With r²SCAN+rVV10, we obtain for the yttrium tin bismuth telluride Y6SnBi2Te3 (C2/m) a Te 5p PDOS at EF (states/eV/Te atom) of 0.060.

With r2SCAN, we obtain for intermetallic WNi2Ir (I-4m2) a mean atomic volume of 12.7 A^3/atom.

Calculations on Na3TaSe3S (R3m) with r²SCAN+rVV10 yield a calculated Eg^dir (with SOC) of 3.21 eV.

Calculations on intermetallic Mg3Ag3Au2 (Pmmm) with r2SCAN yield a C11 of 139 GPa, a C12 of 42.9 GPa, a C13 of 89.0 GPa, a C22 of 136 GPa, a C23 of 85.6 GPa and a C33 of 93.4 GPa.